DFT results

Crystal	Space group	Case	Theory	Remark	Result
the gas-phase dissociative ionization e⁻ + SrH → Sr⁺ + H + 2 e⁻	-	-	B2GP-PLYP-D3(BJ)//ωB97X-D3(BJ)	not checked against measurements	thermochemical threshold at 0 K 7.23 eV
S_Al at the Σ5 (310)[001] STGB of CsCl-type NiAl	-	substituting for Al 0.2 Å from the boundary plane, one solute atom per 0.78 nm²	r2SCAN meta-GGA	not checked against measurements; the solute relaxes over 1 Å off that site	solute segregation energy, referenced to a substitutional site in bulk NiAl (negative values favour segregation) -1.19 eV
SiMe3(NEt2) adsorbed on diamond(100)-(2×1), with one H on each dimer atom	-	coverage 0.99 per nm², intact	r²SCAN+rVV10	not checked against measurements	adsorption energy, defined as E(adsorbate/surface) − E(surface) − E(free adsorbate) -0.58 eV
splitting of chemisorbed CH₃CH₂CH₂CH₂ into adsorbed CH₃CH₂CH₂CH and a hydrogen adatom on Si-terminated C54-type TiSi₂(111)	-	-	RPBE//rev-vdW-DF2	not checked against measurements	ΔE_rxn (species adsorbed separately) 0.66 eV
amorphous InGaZnO_x (In/Ga/Zn molar ratio 3/1/2)	-	Zn atom (bonded to 4 O; 3.54 Å from the defect) at an O vacancy holding one H (charge +1; as H on metal; the missing O was bonded to 1 In, 1 Ga and 2 Zn; nearest metals Zn at 2.0 Å, Zn at 2.0 Å, In at 2.5 Å, Ga at 2.9 Å and Ga at 3.2 Å)	r2SCAN meta-GGA	such values missed their lab check; a learned potential made the glass	⁶⁷Zn NMR quadrupolar coupling parameter C_Q -14.3 MHz; quadrupole asymmetry parameter η 0.76
elemental silicon	-	(Bi_Si–Clᵢ) defect complex, charge 0, atom: Si with 1 Cl at 2.09 Å and 3 Si at 2.31 to 2.34 Å, 2.1 Å from the defect	r²SCAN ΔSCF	such values missed their lab check; one k-point can split like atoms by about 0.3 eV; the frozen core may make Si's shifts 10 to 20% too large	Si 2p core-level shift relative to the perfect crystal 0.36 eV; initial-state contribution to the Si 2p core-level shift relative to the perfect crystal 0.41 eV; final-state contribution to the Si 2p core-level shift relative to the perfect crystal -0.05 eV
aqueous conversion of [Cu(OH)3(H2O)] (square planar, singlet) to [Cu(OH)3(H2O)2] (square pyramidal, singlet)	-	balanced by liquid water	LC-ωPBE-D3(BJ)/SMD//B3LYP-D4 with no outer waters	not checked against measurements	standard Gibbs free energy change at 25 °C 7.9 kJ/mol
gas-phase reaction Cr(hfac)3 + H2O → Cr(OH)(hfac)2 + Hhfac	-	hfac: hexafluoroacetylacetonato	PBE0-D3(BJ)	-	magnitude of the imaginary frequency at the transition state 336 cm⁻¹; O-H distance of the breaking bond at the TS 1.518 Å; Cr-O distance of the breaking bond at the TS 2.134 Å; forming O-H bond length in the transition state 1.060 Å; forming Cr-O bond length in the transition state 1.880 Å
Mg-Zr co-doped wurtzite AlN with 4.17% Mg and 4.17% Zr on the cation sites	-	stress-free, one quasi-random Al44Mg2Zr2N48 cell, uniform polarization reversal through the layered hexagonal structure	HSE06 on r²SCAN+rVV10 geometries	-	computed VBM–CBM gap (at the transition state) 3.90 eV
a-Ta₂O₅ (4.7 OH/nm²)	-	reaction BuSH → SBu* + H* (by S-H scission; BuSH = butanethiol), 1.27 nm² cell	r²SCAN+rVV10	this method missed its lab check on barriers; one patch of a glass that a learned potential made; the slab has a lower form	activation energy from the adsorbed state 0.78 eV; apparent activation energy relative to the separated reactants -0.48 eV
reactant complex of the gas-phase ligand exchange Pt(MeCp)(CH3)3 + AlH3 → PtH(MeCp)(CH3)2 + AlH2(CH3)	-	singlet	ωB97X-D3(BJ)	-	bond order (Mayer) of the longer extra carbon–aluminum bond joining the two reactants 0.12; Hirshfeld charge of the first reactant fragment 0.18 e
zinc-blende ZnS	-	V_Zn, in its lowest form at each charge	HSE06 hybrid DFT	not checked against measurements	P_min (q = 0), lowest principal value of the elastic dipole tensor P_ij (P > 0 for expansion) -3.2 eV; intermediate eigenvalue of the elastic dipole tensor in charge state 0 (positive for lattice expansion) 2.2 eV; largest principal value of the elastic dipole tensor in charge state 0 (positive for lattice expansion) 4.4 eV
atomic Ru adsorbed on the Al/Ru-terminated (110) facet of Ru₂Al₃ (structure type Os₂Al₃)	-	ideal cut	r²SCAN + transition-state theory with r²SCAN vibrations	this method missed its lab check on pure metals' adatoms; its lowest form is Ru on Al's site plus Al adatom; uses lower magnetic states in which it wasn't relaxed; this ideal face wouldn't be stable in equilibrium	base-10 logarithm of the defect diffusion coefficient (cm²/s) parallel to [1̄10] at 300 °C -11.4; log10 of the surface mass-transport diffusivity δD (cm³/s) at 100 °C along [1̄10], stoichiometric crystal -45.5; log10 of the surface mass-transport diffusivity δD (cm³/s) at 300 °C along [1̄10], stoichiometric crystal -33.2; log10 of the surface mass-transport diffusivity δD (cm³/s) at 400 °C along [1̄10], stoichiometric crystal -29.8
antiparallel bilayer PtSe₂ with AbC AcB stacking	-	at +2% biaxial strain, sites lettered from the bottom, anions in capitals	HSE06 on r²SCAN+rVV10 geometries	not checked against measurements	change in average atomic-site electrostatic potential from the bottom layer to the top layer 81.0 mV
O(2×2)/Ru(0001) surface with hcp-site O at 1/4 ML coverage	-	surface Ru atom (bonded to O and 9 Ru, and to Ti of the adsorbate; 1.2 Å below the adsorbate-free surface's top heavy atom) beside reacted TiI4 (split into ITi (on O and Ru) and 3 × I (on Ru)), coverage 0.99 per nm²	r²SCAN+rVV10	other products may be lower	bond length d(Ru-O) 2.11 Å; shortest Ru–Ru bond length 2.58 Å; longest Ru–Ru bond 2.74 Å; d(Ru–Ti_ads) 2.59 Å
cubic BAs	F-43m	Be on B's site, charge -1, no free-carrier scattering, 1e20 defects/cm³	HSE06 (partly with r²SCAN force constants) + T-matrix and Boltzmann transport	the same calculation in r2SCAN missed its lab check on dopants that give free carriers	mean phonon-defect scattering rate τ⁻¹ at 1.5 THz from the mass perturbation V_M alone 0.00012 ns⁻¹; mean phonon-defect scattering rate τ⁻¹ at 2 THz from the mass perturbation V_M alone 0.00039 ns⁻¹; mean phonon-defect scattering rate τ⁻¹ at 3 THz from the mass perturbation V_M alone 0.0022 ns⁻¹; mean phonon-defect scattering rate τ⁻¹ at 4 THz from the mass perturbation V_M alone 0.0099 ns⁻¹; mean phonon-defect scattering rate τ⁻¹ at 6 THz from the mass perturbation V_M alone 0.035 ns⁻¹; mean phonon-defect scattering rate τ⁻¹ at 8 THz from the mass perturbation V_M alone 0.0081 ns⁻¹
pseudomorphic Ru on monolayer h-BN	-	-	DFT (PBEsol)	the same calculation in r2SCAN+rVV10 missed its lab check on wetting	energy per atom to add ML 1, referenced to strain-free bulk metal (negative if wetting) 2.45 eV; ΔE_f (ML 2) per atom vs. unstrained bulk metal 0.03 eV; ΔE_f (ML 3) per atom vs. unstrained bulk metal 0.22 eV; formation energy of the first monolayer per unit area, from the bulk metal and the bare substrate 7.24 J m-2; mean adatom binding energy in the first ML, gas-phase atom reference (positive = bound) 5.31 eV
sapphire (aluminum(III) oxide)	-	N_O, charge -1, atom: O with 4 Al at 1.81 to 2.01 Å, 2.6 Å from the defect	HSE06 ΔSCF on r²SCAN geometries	such values missed their lab check	O 1s core-level shift relative to the perfect crystal -0.76 eV
the gas-phase dissociative electron attachment e⁻ + HfCl3(NH2) → HfCl3 + NH2⁻	-	-	r²SCAN-D4//ωB97X-D3(BJ)	not checked against measurements	thermochemical threshold at 0 K 3.96 eV
amorphous InGaZnO₄ quenched at 270 K/ps	-	In atom (bonded to 5 O; 3.29 Å from the defect) at interstitial H (charge -1; as a hydroxyl; nearest metals Zn at 2.4 Å, Zn at 2.5 Å, Ga at 2.5 Å, Zn at 2.9 Å and Zn at 3.1 Å)	LAK on r²SCAN geometries	such values missed their lab check, which had only other elements; a learned potential made the glass; metals trap two of the electrons, and in HSE06 such forms are almost never as stable as charge +1	¹¹⁵In C_Q 222 MHz
gallium mononitride	-	Ga_N, charge -1, spin 1/2, about Cs symmetry, nucleus: Ga with 4 N at 1.92 to 1.96 Å, 4.99 Å from the atom with the most spin, mean of 2 alike	DD-PBE0 on HSE06 geometries	-	C_Q(⁶⁹Ga) 5.88 MHz; net spin within the atom's Voronoi cell 0.007 electrons
gas-phase dissociative ionization e⁻ + InMe(OiPr) → In(OiPr) + CH3⁺ + 2 e⁻	-	-	ωB97M-V//ωB97X-D3(BJ)	not checked against measurements	thermochemical threshold at 0 K 10.41 eV
single palladium atom on the (100) face of copper	-	unreacted with the surface	r²SCAN+rVV10	this method missed its lab check	adatom adsorption energy vs. free atom, sign chosen so that positive means bound 3.98 eV
non-crystalline In-Zn oxide of metal composition In:Zn = 1:3	-	O atom (bonded to 1 In and 3 Zn at 1.89 to 2.41 Å), defect-free, quenched sample 4	r²SCAN with semicore states	such values missed their lab check; a learned potential made the glass; the sign means little, as η is near 1	NQCC C_Q for ¹⁷O -1.34 MHz
gaseous RuO2Br2⁺	-	doublet, cation of: dibromodioxoruthenium	ωB97X-D3(BJ)	-	Ru(center)–O(ligand) distance 1.627 Å; Ru(center)–Br(ligand) distance 2.285 Å; θ(Br–Ru–Br) 101 degrees; bromine–ruthenium–oxygen angle 108 degrees; θ(O–Ru–O) 121 degrees
otherwise H-covered 4H-SiC(0001) with bilayer steps	-	reaction SiCl3CH3(g) → SiCl2CH3* + Cl* (dissociative adsorption; SiCl2CH3 goes to the C atom and Cl to the Si atom) at an atom of a step's edge and a top atom bonded to it (bare C and bare Si), 2.62 nm² cell	r²SCAN+rVV10	this method missed its lab check on barriers	activation barrier relative to the adsorbed state 0.38 eV; TS energy vs. separated reactants -0.34 eV; reverse reaction barrier 1.62 eV; overall kinetic barrier (largest cumulative energy climb between any state and a later one) 0.38 eV
NH₃ over hydroxylated h-La₂O₃(0001) (hexagonal, 10.0 OH per nm²)	-	coverage 0.83 per nm², intact	r²SCAN+rVV10	one of several forms of this termination; the surface is metastable, as it has a lower form; a bond of the surface opens	net Bader charge of the adsorbate 0.01 e; E_vac(after adsorption) − E_vac(before adsorption) 0.02 eV
a-SiO₂ (4.1 OH/nm²)	-	reaction O-H* + Ru(EtCp)(NC4H4) → O-Ru(NC4H4)* + EtCpH (Ru(EtCp)(NC4H4) = (ethylcyclopentadienyl)(pyrrolyl)ruthenium), 1.45 nm² cell	r²SCAN+rVV10	this method missed its lab check on barriers; a lower path may exist; one patch of a glass that a learned potential made; the adsorbed and transition states count from slightly different forms of the surface; the reference surface relaxed to a lower form; the slab has a lower form	activation energy from the adsorbed state 1.91 eV
near-interfacial V_O in an amorphous HfO₂/In₂O₃ bilayer, both layers amorphous	-	0.7 Å into the amorphous HfO2 from interface 2, total charge 0, reaction: the O vacancy + H2 → 2 H on its cations	RPBE + transition-state theory with a kT/h prefactor	one path at one site in one model; the H2 is bound to the site; more than one step, with one saddle converged; not checked against measurements	log10 k_r (s⁻¹, ZPE-corrected, T = 125 °C) 3.8; log10 k_r (s⁻¹, ZPE-corrected, T = 400 °C) 7.8
structural model 4 of SiO₂ on (001)-oriented Si	-	Si atom (bonded to 3 Si at 2.39 to 2.44 Å; 0.0 Å from the defect's centre; 0.5 Å into the Si from the interface) at a Si dangling bond (backed by three Si, a model of the Pb1 centre) (charge -1; 0.5 Å into the Si from the interface) in a stack	PBEsol ΔSCF on HSE06 geometries	atoms' shifts narrowly missed their lab check; one small model of the interface; the frozen core made Si's shifts 12% too large in test molecules	Si 2p core-level binding-energy shift ΔE_B from the average peak position inside the pristine silicon -1.16 eV; initial-state component of the Si 2p binding-energy shift, referenced to the average peak position inside the pristine silicon -1.15 eV; screening contribution to the Si 2p binding-energy shift with respect to the average inside the silicon without the defect -0.01 eV
organosilicate glass (SiCOH) with CH3/Si = 2/3 (Si₂₇C₁₈O₄₅H₅₄ model)	-	reaction Si-CH3 + NH3 → Si-NH2 + CH4 of one molecule with one Si-CH3 bond, at one 1.84 Å bond picked as typical, with the attacked Si bonded to 3 O and 1 C, and the leaving C to 3 H and 1 Si at angles of 109°, 111° and 113° to the bond	PBE0-D3(BJ) on r²SCAN+rVV10 geometries	barely checked against measurements; the glass is a bond-switching model; probably about 0.2 eV too low, to judge by coupled cluster on molecules	TS energy (relative to the isolated molecule and bare glass) 2.30 eV; barrier height from the molecule's lowest-energy configuration adjacent to the bond 2.57 eV
aminated (001) surface of monoclinic HfO₂ with 3.8 bridging NH₂ and 3.8 bridging OH groups per nm²	-	surface O atom (bonded to 2 Hf, and to Hf of the adsorbate; 0.4 Å below the adsorbate-free surface's top heavy atom) beside the adsorbed product of the step N-H* + HfCl4 → N-HfCl3* + HCl, coverage 0.95 per nm²	PBEsol ΔSCF on r²SCAN+rVV10 geometries	its lab check passed, but had no case like this; the surface is metastable, as it has a lower form; the product may have lower forms	oxygen 1s ionisation energy referred to the adsorbate-free surface's vacuum level after calibration against a single measured line 534.90 eV; O 1s binding energy shift relative to the substrate peak 0.09 eV